First-principles data

## MgOsSi (1 0 0) in Pnma
DFT (r2SCAN) results
work function: 3.4 eV

## Mn2RhHg in I4/mmm
DFT (r2SCAN) results
average volume per atom: 16 Å³ per atom

## SrPt5Te in P4/mmm
DFT (r2SCAN) results
formation energy per atom: -0.2 eV/atom

## KC2N3 in P-6, spin-unpolarized
DFT (r2SCAN) results
formation energy per atom: -0.2 eV/atom

## TiO2 in P2_1/c
the learned potential PET-MAD, at its own relaxed structure and not DFT's results
volume after relaxation with a machine-learning potential only: 10.28 Å³ per atom
formation energy E_f from a purely MLIP-based relaxation: -3.327 eV/atom
E_hull (ML potential only, no DFT relaxation): 14 meV/atom

## Li2BeTeBr2 in P6_3mc
DFT (r2SCAN) results
theoretical density: 3.55 g/cm^3
formation energy ΔE_cp relative to the most competing phases: 50 meV/atom
energy of cohesion: 3.25 eV/atom

## PbSiF6 in R-3m
DFT (r2SCAN) results
average volume per atom: 12 Å³ per atom

## Ba2LaNbO6 in P2_1/c
hybrid DFT (HSE06) results
calculated smallest valence-to-conduction band separation at the same k-point: 4.68 eV

## chalcopyrite ZnSnP2
r2SCANh results
calculated smallest valence-to-conduction band separation at the same k-point: 1.80 eV
theoretical density: 4.54 g/cm^3
formation energy ΔE_cp relative to the most competing phases: -27 meV/atom
experimental value: band gap 1.62 eV, density 4.527 g/cm³ (chalcopyrite, X-ray)

## URh3B2 in P6/mmm
DFT (PBE) results
theoretical density: 11.89 g/cm^3
formation energy ΔE_cp relative to the most competing phases: 17 meV/atom
energy of cohesion: 6.52 eV/atom
total density of states (TDOS) at E_F: 1.08 per eV per atom

## Na4Co3O8 in P1
r2SCAN+U results
average volume per atom: 11 Å³ per atom

## LiCd2AlS4 in I-42m
DD-RSH-CAM with spin-orbit coupling results
calculated DD-RSH-CAM direct–fundamental gap difference E_g,dir − E_g: 0.00 eV